Calculated properties

- amorphous In-Ga-Zn oxide (In:Ga:Zn = 2:1:2), In atom (bonded to 4 O; 3.45 Å from the defect) at an O vacancy holding one H (charge -1; as H on metal; the missing O was bonded to 1 In, 1 Ga and 1 Zn; nearest metals Ga at 1.9 Å, Zn at 1.9 Å, In at 2.2 Å, In at 3.5 Å and Ga at 3.5 Å): LAK on r²SCAN geometries (remark: such values missed their lab check, which had only other elements; a learned potential made the glass; it may ionize in a larger cell; metals trap two of the electrons, and in HSE06 such forms are almost never as stable as charge +1) quadrupole coupling C_Q of ¹¹⁵In 320 MHz